DFT results

Within DFT-HSE06, Mo substituting for Zn in ZnGa2O4 in I41/amd (1 in 4) (remark: doubtful: the moment doesn't fit the electron count, so bands are partly filled on this k-mesh) is found to have a calculated width of the largest electronic gap close to E_F of 2.365 eV, a calculated energy gap between occupied and unoccupied states of 0.000 eV, a net μ_spin per cell of 3.75 Bohr magnetons and a largest atomic spin magnetic moment of 2.968 Bohr magnetons.
Within DFT-r2SCAN, a (100)-oriented surface of barium copper gallium sulfide (BaCu₂GaS₄) in I-42m, No. 121 (9.5 Å film) (remark: doubtful: the cell's symmetry or starting geometry may have kept it from a lower structure) is found to have a surface formation energy of 0.4 J/m^2.
A (10-10) film of CrPdP (about 11 Å thick, with Mn for the outermost Cr) was studied in DFT-PBEsol, where its N(E) within ~0.2 eV of E_F equals 0.494 states/eV per atom, its spin polarization near the Fermi level equals -2.32 % and its largest atomic spin magnetic moment equals 3.524 Bohr magnetons.
A (100)-oriented surface of radium zirconium oxide (Ra₂ZrO₄) in I4/mmm, No. 139 (10.5 Å film) was studied in DFT-HSE06, where its CBM depth below vacuum equals 1.1 eV.
Within DFT-HSE06, a nickel substitutional on silver (NiAg) in alpha′-Ag₃In in Pm-3m, No. 221 (1 in 24) is found to have a substitution energy of 0.4 eV.
Y6LaSbO12 in R-3 was studied in DFT-r2SCAN, where its harmonic average of the effective mass of holes over crystal directions equals 1.910 mₑ.
A hafnium substitutional on zirconium (HfZr) in ZrIrPt₂ intermetallic in P4/mmm, No. 123 (1 in 8) was studied in DFT-PBEsol, where its substitution energy equals -0.1 eV.
TiGa intermetallic in I4₁/amd, No. 141 was studied in SCAN+rVV10, where its N(E) within ~0.2 eV of E_F equals 0.696 states/eV per atom.
Within MS0, a tungsten substitutional on nickel (WNi) in Co₃Ni intermetallic in P6₃/mmc, No. 194 (1 in 6) is found to have a N(E) within ~0.4 eV of E_F of 0.729 states/eV per atom, a spin polarization near the Fermi level of -45.81 %, a net μ_spin per cell of 32.17 Bohr magnetons and a largest atomic spin magnetic moment of 1.881 Bohr magnetons.
Within DFT-r2SCAN, cesium thallium antimonide (Cs₂TlSb) in Imm2, No. 44 is found to have a mean atomic volume of 46 Å^3/atom.
A sulfur substitutional on gallium (SGa) (3-fold site) in iron trigallide in P4₂/mnm, No. 136 (1 in 24) was studied in PBEsol+DMFT, where its maximum dynamically screened moment of a d shell in the paramagnetic state equals 0.188 Bohr magnetons and its largest instantaneous d-shell magnetic moment equals 1.684 Bohr magnetons.
Within N12, a (100)-oriented surface of calcium palladium aluminum silicide (CaPdAlSi₂) in I-4m2, No. 119 (6.1 Å film) is found to have a work function φ of 4.0 eV.